Calculated properties

Calculations on Ba2ZnWO6 in Fm-3m (-1.2% uniaxial strain along [110]) with DFT-PBEsol yield an E_strain of 1.140 meV atom⁻¹ and a uniaxial stress (tension positive) of -2.163 GPa.